First-principles data

Within r2SCAN+D3(BJ), C6H8N2O2 [P21/c] (at 2 GPa) is found to have a lowest optical phonon at the zone centre (negative if imaginary) of 65.20 cm⁻¹.

Within r2SCAN+rVV10, CrHf$_3$Se$_8$ [P$\bar{3}$m1] is found to have an energy of formation of -1.30 eV per atom.

Within vdW-DF3-opt2, ZnMgS$_2$ [P$\bar{4}$m2] ((001) biaxial strain, ε = +0.75%) is found to have an energy relative to the unstrained cell of 0.491 meV/atom and a mean in-plane stress, positive in tension of 0.512 GPa.

Within PBEsol, CdAu$_2$GeSe$_2$Te$_2$ [Fmm2] is found to have a volume of 28.2 Å³ per atom.